Compound	Space group	Method	Result
Zr₂TiNbN	P4/mmm, tetragonal	r²SCAN	Vzz at the N nucleus -2.01 ×10²¹ V/m²; nitrogen electric field gradient (EFG) asymmetry parameter 0.00; abs(CQ) for N 0.993 MHz; highest nuclear quadrupole resonance frequency of nitrogen 0.744 MHz
Cu₃Si	P6₃/mmc, hexagonal	r²SCAN	volume-specific absorption cross-section σ_abs/V of a small sphere in H₂O (400–700 nm) 17 μm²/μm³; volume-specific absorption cross-section σ_abs/V of a small sphere in H₂O (700–1350 nm) 6.5 μm²/μm³